Calculated properties

* LiCaBr3 (P2_1/m): r2SCAN+rVV10 valence-band separation Ev1 − Ev2 0.02 eV